Calculated properties

We ran r2SCAN+rVV10//PBE0-D3(BJ) on the gas-phase reaction CH3N(CH3)CH2CHNCH3 → CH3N(CH3)CH2CHN + CH3 (remark: not checked against measurements) and found that its reaction enthalpy at 298 K is 276.1 kJ/mol.

When the gas-phase oxidative addition CoCp(CO) + HCl → CoHCpCl(CO) is calculated with CCSD(T)//ωB97X-D3(BJ) (remark: the same calculation in ωB97M-V missed its lab check on transition metals' reaction enthalpies; a large T1 diagnostic; a species has a lower, rearranged form), the enthalpy of reaction at 298 K is -100.9 kJ/mol.